Within ωB97M-V//PBE0-D3(BJ), the gas-phase reaction Sr(Me-amd)2 + H2O → Sr(OH)(Me-amd) + HMe-amd (Me-amd: N,N'-dimethylacetamidinato) (remark: not checked against measurements; the saddle lies below the separated products; the reactants first form a complex; the barrier from the reactants' complex may be much higher) is found to have an apparent Gibbs free energy barrier of the single step at 298 K and 1 bar, relative to infinitely separated reactants of -29 kJ/mol, an apparent Gibbs free energy barrier of the single step at 500 K and 1 bar, relative to infinitely separated reactants of -1 kJ/mol and an apparent Gibbs free energy barrier of the single step at 700 K and 1 bar, relative to infinitely separated reactants of 27 kJ/mol.